With r²SCAN, we obtain for the (010) face of BaIr2Sn2 (Fddd, no. 70) (5.8-Å-thick slab) a vacuum work function of 3.8 eV.
With r²SCAN, we obtain for a Co_Ni center in ScNi2B (P3212, no. 153) (1-in-18 replacement) a substitution energy E_sub of 0.4 eV.